Computed values

| crystal | case | theory | remark | segregation energy from the film's middle (negative if favorable) [eV per Hf] |
|---|---|---|---|---|
| unsupported 6-cation-layer ZrO$_{2}$ (101) slab cleaved from the tetragonal P42/nmc phase | indexed on a 3.6 × 3.6 × 5.2 Å cell, bare, doped with 1 Hf for Zr per 45 Å² cell, dopants in the outermost cation layer | PBEsol on r2SCAN+rVV10 geometries | the same calculation in r2SCAN+rVV10 missed its lab check | 0.078 |